{"formula": "Pb(IO3)2", "sg": "P2_1/c, no. 14", "xc": "DFT-r2SCAN", "electron density of states mass [m_e]": 3.5, "effective density of conduction states at 300 K [per cm³]": 1.6e+20, "distance to the next conduction band [eV]": 0.00, "hole mass [m_e]": 3.2, "hole density of states mass [m_e]": 3.9, "effective density of valence states at 300 K [per cm³]": 1.9e+20}
{"formula": "Y2AgAuS4", "sg": "P-6m2, no. 187", "xc": "r2SCAN+rVV10", "electron density of states mass [m_e]": 2.3, "effective density of conduction states at 300 K [per cm³]": 9e+19, "distance to the next conduction band [eV]": 0.43, "hole mass [m_e]": 0.70, "hole density of states mass [m_e]": 1.1, "effective density of valence states at 300 K [per cm³]": 2.8e+19}
{"formula": "CsNaRuBr6", "sg": "C2", "xc": "r2SCAN+rVV10", "electron density of states mass [m_e]": 14, "effective density of conduction states at 300 K [per cm³]": 1.3e+21, "distance to the next conduction band of its spin [eV]": 0.00, "hole mass [m_e]": 10, "hole density of states mass [m_e]": 11, "effective density of valence states at 300 K [per cm³]": 8.6e+20}
{"formula": "PbHfV2O8", "sg": "P-3m1, no. 164", "xc": "DFT-r2SCAN", "electron density of states mass [m_e]": 5.7, "effective density of conduction states at 300 K [per cm³]": 3.5e+20, "distance to the next conduction band [eV]": 0.00, "hole mass [m_e]": 1.9, "hole density of states mass [m_e]": 5.9, "effective density of valence states at 300 K [per cm³]": 3.6e+20}
{"formula": "C5H6S4", "sg": "C2/c, no. 15", "xc": "r2SCAN+rVV10", "electron density of states mass [m_e]": 7.1, "effective density of conduction states at 300 K [per cm³]": 4.7e+20, "distance to the next conduction band [eV]": 0.00, "hole mass [m_e]": 11, "hole density of states mass [m_e]": 11, "effective density of valence states at 300 K [per cm³]": 9.5e+20}
{"formula": "Sr3Ca5Mn7TiO24", "sg": "Cm, no. 8", "xc": "r2SCAN+U", "electron density of states mass [m_e]": 1.5, "effective density of conduction states at 300 K [per cm³]": 4.5e+19, "distance to the next conduction band of its spin [eV]": 0.00, "distance to the conduction bottom of the other spin [eV]": 0.00, "hole mass [m_e]": 1.4, "hole density of states mass [m_e]": 1.4}
{"formula": "K3ScV2O8", "sg": "P-3m1", "xc": "DFT-r2SCAN", "electron density of states mass [m_e]": 2.6, "effective density of conduction states at 300 K [per cm³]": 1.1e+20, "distance to the next conduction band [eV]": 0.00, "hole mass [m_e]": 2.9, "hole density of states mass [m_e]": 8.6, "effective density of valence states at 300 K [per cm³]": 6.3e+20}
{"formula": "Hg3ZrSe2F6", "sg": "P-3m1, no. 164", "xc": "DFT-r2SCAN", "electron density of states mass [m_e]": 0.69, "effective density of conduction states at 300 K [per cm³]": 1.4e+19, "distance to the next conduction band [eV]": 1.21, "hole mass [m_e]": 3.3, "hole density of states mass [m_e]": 5.9, "effective density of valence states at 300 K [per cm³]": 3.6e+20}
{"formula": "RbPbFeBr5", "sg": "C2/c", "xc": "r2SCAN+U+rVV10", "electron density of states mass [m_e]": 5.5, "effective density of conduction states at 300 K [per cm³]": 3.3e+20, "distance to the next conduction band of its spin [eV]": 0.19, "hole mass [m_e]": 4.5, "hole density of states mass [m_e]": 5.9, "effective density of valence states at 300 K [per cm³]": 3.6e+20}
{"formula": "Cs3Tl3SrBr8", "sg": "R-3m, no. 166", "xc": "r2SCAN+rVV10", "electron density of states mass [m_e]": 0.56, "effective density of conduction states at 300 K [per cm³]": 1e+19, "distance to the next conduction band [eV]": 0.36, "hole mass [m_e]": 1.8, "hole density of states mass [m_e]": 3.7, "effective density of valence states at 300 K [per cm³]": 1.8e+20}
{"formula": "Li2Rh2US6", "sg": "C2/m, no. 12", "xc": "DFT-r2SCAN", "electron density of states mass [m_e]": 3.2, "effective density of conduction states at 300 K [per cm³]": 1.4e+20, "distance to the next conduction band of its spin [eV]": 0.29, "hole mass [m_e]": 11, "hole density of states mass [m_e]": 11, "effective density of valence states at 300 K [per cm³]": 8.8e+20}
{"formula": "BaCuRuF7", "sg": "Cc, no. 9", "xc": "DFT-r2SCAN", "electron density of states mass [m_e]": 13, "effective density of conduction states at 300 K [per cm³]": 1.2e+21, "distance to the next conduction band of its spin [eV]": 0.00, "distance to the conduction bottom of the other spin [eV]": 1.39, "hole mass [m_e]": 41, "hole density of states mass [m_e]": 14}
{"formula": "BaAg2GeSeS3", "sg": "P1, no. 1", "xc": "r2SCAN+rVV10", "electron density of states mass [m_e]": 0.35, "effective density of conduction states at 300 K [per cm³]": 5.1e+18, "distance to the next conduction band [eV]": 1.50, "hole mass [m_e]": 0.46, "hole density of states mass [m_e]": 0.47, "effective density of valence states at 300 K [per cm³]": 8e+18}
{"formula": "SiP4H8", "sg": "P21/c", "xc": "r2SCAN+rVV10", "electron density of states mass [m_e]": 3.5, "effective density of conduction states at 300 K [per cm³]": 1.6e+20, "distance to the next conduction band [eV]": 0.00, "hole mass [m_e]": 3.4, "hole density of states mass [m_e]": 6.1, "effective density of valence states at 300 K [per cm³]": 3.8e+20}
{"formula": "K2GeO3", "sg": "Cmc21", "xc": "DFT-r2SCAN", "electron density of states mass [m_e]": 0.47, "effective density of conduction states at 300 K [per cm³]": 8.2e+18, "distance to the next conduction band [eV]": 2.80, "hole mass [m_e]": 20, "hole density of states mass [m_e]": 14, "effective density of valence states at 300 K [per cm³]": 1.3e+21}
{"formula": "Cs2AgScBr6", "sg": "Fm-3m, no. 225", "xc": "r2SCAN+rVV10", "electron density of states mass [m_e]": 17, "effective density of conduction states at 300 K [per cm³]": 1.7e+21, "distance to the next conduction band [eV]": 0.00, "hole mass [m_e]": 0.88, "hole density of states mass [m_e]": 6.9, "effective density of valence states at 300 K [per cm³]": 4.5e+20}